Computed values

Within DD-PBE0 on HSE06 geometries, a defect pair of a P-for-C substitution and a vanadium-for-Si substitution in 4H-SiC (4H polytype, charge +1, spin 1/2, on the quasi-cubic site of C and the quasi-cubic site of Si, about Cs symmetry, nucleus: Si with 4 C at 1.86 to 1.93 Å, 2.69 Å from the atom with the most spin, mean of 2 alike) (remark: the isotropic part lacks core polarization) is found to have an A_iso(²⁹Si) of -29.7 MHz and an axial component b of the ²⁹Si hyperfine tensor (A∥ = a + 2b) of -1.21 MHz.